Simulation summary

With r2SCAN, we obtain for the (01-12) facet of CaCdS₂ (P3m1) a surface energy σ of 0.55 J/m2.
Calculations on the (13-1) facet of Ag₂NiO₃ (Cm) (treated as non-magnetic) with r2SCAN (remark: may be polar) yield a surface energy σ of 0.59 J/m2.
With r2SCAN, we obtain for the (100) facet of KSr₃Ti₂Ta₂O₁₂ (P4/mmm) a surface energy σ of 1.22 J/m2.
Calculations on the (103) facet of BaLaPd₂O₄ (P4/mmm) with r2SCAN yield a surface energy σ of 0.92 J/m2.
Calculations on the (001) facet of orthorhombic perovskite NaMgF₃ with r2SCAN yield a surface energy σ of 0.79 J/m2.
Calculations on the (210) facet of C15 LaMg₂ (Fd-3m) with r2SCAN yield a surface energy σ of 0.95 J/m2.
Calculations on the (110) facet of zinc-blende InP (F-43m) with r2SCAN yield a surface energy σ of 0.72 J/m2. Measurements on it find a surface energy of 0.86 J/m² (single crystal, (110) face, indentation bend fracture).
Calculations on the (11-20) surface of LiPtGa (P-3m1) with PBEsol yield a surface energy σ of 1.20 J/m2.
Calculations on the (100) facet of orthorhombic SiS₂ with r2SCAN+rVV10 yield a surface energy σ of 0.13 J/m2.
With r2SCAN, we obtain for the (110) facet of La₃CuAs₂Te₂ (Fdd2) a surface energy σ of 0.75 J/m2.
Calculations on the (001) surface of K2CdZn2GeTe6 (C2/c) with r2SCAN yield a surface energy σ of 0.17 J/m2.
Calculations on the (15-1) facet of Li₁₀Au₃Zn₄GaAl₂As₁₀ (C2) with r2SCAN (remark: may be polar) yield a surface energy σ of 0.53 J/m2.